Computed values

r2SCAN+rVV10 predicts that Ni2In3Sn (space group Fmm2) has a mean atomic volume of 18.2 A^3/atom.

HSE06 gives the lanthanum nickel antimonide LaNiSb (space group No. 194) a mean atomic volume of 23.5 A^3/atom.

r²SCAN predicts that Ag2B2TeS2Se (space group No. 5) has a mean atomic volume of 18.5 A^3/atom.

PET-OMAD-S (machine-learned potential) predicts that the Lu-Cu-Sn compound LuCuSn (space group No. 194) has a mean atomic volume of 19.9 A^3/atom.

r2SCAN+D3(BJ)-ATM gives the barium lutetium oxide BaLu2O4 (space group No. 227) an E_form of -3.57 eV per atom.

HSE06 gives BaSWO6 (space group No. 143) a lowest Γ-point phonon frequency excluding acoustic modes (imaginary reported as negative) of 44.25 cm^-1.

HSE06 gives the thallium indium sulfide Tl3In5S4 (space group No. 156) an E_form of -0.33 eV per atom.

PET-OMat-S (machine-learned potential) gives Zn4SeTe3 (space group P3m1) a Voigt–Reuss–Hill shear modulus of 21.19 GPa, a modulus of elasticity (Hill average) of 54.93 GPa, an elastic constant C11 of 75.20 GPa, an elastic constant C12 of 34.74 GPa, an elastic constant C13 of 23.70 GPa and an elastic constant C33 of 89.30 GPa.

PET-OMat-S (machine-learned potential) gives ScNbRu4 (space group F-43m) (on the lattice of ScNbCo4) a lowest Γ-point phonon frequency excluding acoustic modes (imaginary reported as negative) of -75.96 cm^-1.

r²SCAN gives HfZrO4 (space group Pmn21) (-1.5% uniaxial strain along [100]) a lattice parameter a of 3.283 angstrom, a lattice constant b of 5.579 angstrom, a lattice parameter c of 6.508 angstrom, a volumetric mass density of 9.296 g/cc, a mean nearest-neighbour (NN) spacing of 2.145 angstrom and a shortest Hf–neighbor distance in the first coordination shell of 2.118 angstrom.

HSE06 gives the indium gallium aluminum oxide In2GaAlO6 (space group No. 187) ((0001) in-plane biaxial strain of +0.8%) a calculated minimum direct band gap of 3.777 eV.

SG4 predicts that TaN (tantalum(III) nitride) (space group No. 189) (remark: without LO-TO splitting) has a highest phonon wavenumber at q = 0 (without LO–TO splitting) of 707 cm^-1.

r²SCAN gives In3Al2N5 (space group Imm2) a volumetric mass density of 5.852 g/cc, a mean nearest-neighbour (NN) spacing of 1.974 angstrom, a lattice parameter a of 3.330 angstrom, a lattice constant b of 16.75 angstrom, a lattice parameter c of 4.768 angstrom and an average nearest-neighbor distance at the 4-coordinate N site of 2.058 angstrom.

GGA-PBEsol predicts that the lithium titanium ruthenium antimonide LiTiRuSb (space group No. 216) has an E_form of -0.58 eV per atom.

PET-MAD-S 1.6 (machine-learned potential) predicts that MoGeP (space group No. 129) has an E_form of -0.15 eV per atom.

HSE06 gives Mg5OSe4 (space group I-4m2) (remark: without LO-TO splitting) a highest phonon wavenumber at q = 0 (without LO–TO splitting) of 426 cm^-1.

PBEsol0 predicts that the cesium sodium mercury sulfide CsNaHgS2 (space group No. 119) has a mean atomic volume of 26.9 A^3/atom.

vdW-DF3-opt1 predicts that HfSeH2 (space group No. 166) ((0001) in-plane biaxial strain of -3%) has a lowest Γ-point phonon frequency excluding acoustic modes (imaginary reported as negative) of 49.25 cm^-1.

r²SCAN predicts that the magnesium selenide MgSe2 (space group No. 166) (+3.6% biaxial strain parallel to (0001), zero out-of-plane strain) has an energy relative to the unstrained structure of 19.91 meV/atom and a mean in-plane stress (negative in compression) of 3.301 GPa.

HSE06 gives the strontium iridium indium silicide Sr2Ir2InSi (space group No. 99) a mean atomic volume of 24.4 A^3/atom.

GGA-PBEsol gives IrNi4Zn5 (space group P4/mmm) a mean atomic volume of 11.9 A^3/atom.

GGA-PBEsol gives Pb5SSe2Te2 (space group No. 160) (remark: without LO-TO splitting) a highest phonon wavenumber at q = 0 (without LO–TO splitting) of 193 cm^-1.

r2SCAN+D3(BJ) gives Si3GeS6Se2 (space group No. 1) an E_form of -0.65 eV per atom.

GGA-PBEsol gives the zirconium nickel silicide ZrNiSi2 (space group No. 51) (constrained to the ZrTiSi2 lattice) an electronic density of states near the Fermi level (within about 0.4 eV) of 0.445 states/eV per atom.

HSE06 predicts that the cadmium gallium selenide CdGa2Se2 (space group No. 166) has a calculated bandgap of 0.49 eV.

PBEsol+DMFT predicts that hexagonal Ni3Sn has a largest local d moment surviving at long times in the paramagnet of 0.088 μ_B, a largest unscreened (instantaneous) d-shell local moment of 0.984 μ_B and a quasiparticle mass renormalization of 1.502.

r²SCAN gives MgYScHfO6 (space group No. 146) ((0001) in-plane biaxial strain of -3.6%) a mean atomic volume of 11.6 A^3/atom.

GGA-PBEsol predicts that GaAlAsSb (space group No. 160) (shear strain of +4.5% between the [11-20] and [0001] directions) has an energy relative to the unstrained structure of 4.779 meV/atom and a shear stress of 1.325 GPa.

PET-MAD-S 1.6 (machine-learned potential) predicts that the Mg-Sc-Zr compound MgScZr (space group No. 156) has an elastic constant C44 of 20.69 GPa, a VRH Poisson's ratio of 0.321, a polycrystalline longitudinal sound velocity of 4.625 km/s, a shear sound speed (polycrystalline) of 2.376 km/s and a θD from the mean sound velocity of 275.2 K.

HSE06 predicts that TaNbMo2C2 (space group P3m1) has a calculated bandgap of 0.00 eV.

PBEsol+DMFT predicts that the Ba-Rh-Al compound BaRh3Al2 (space group No. 191) (constrained to the BaRh3Sn2 lattice) has a calculated bandgap of 0.00 eV.

GGA-PBEsol predicts that the Sr-Ti-Pt-Al compound SrTiPt2Al (space group No. 119) has an E_form of -0.85 eV per atom.